DFT results

formula	case	functional	remark	lower limit of log10 of the uptake rate on Mo(110) over that on SiO2 (150 °C)	upper limit of log10 of the uptake rate on Mo(110) over that on SiO2 (150 °C)
pair of bare Mo(110) and, as its reference, amorphous SiO₂ with 4.1 OH/nm²	initial uptake of Mo(CO)6 after the inhibitor butanoic acid (100 Pa; a layer with a one-molecule gap in each cell wherever it stays), precursor at 10 Pa	transition-state theory on optB88-vdW//r²SCAN+rVV10 (no better than guessing on published processes)	r2SCAN+rVV10 missed its lab check on sticking probabilities; first steps on ideal surfaces, not a film's selectivity; one patch of a glass that a learned potential made; the limits are for a further step that takes 1 s or no time; the slab has a lower form; this approach missed its lab check on selectivity; uptake on Mo(110) is rough; uptake on SiO2 is rough	2.7	7.7